Computed values

[LAK] Ca5AsP7 (Cm) (remark: doubtful: it includes the strain energy of another functional's geometry): formation energy referenced to the C2/m phases of Ca₅P₈ and Ca₅As₈ = 2.298 meV atom⁻¹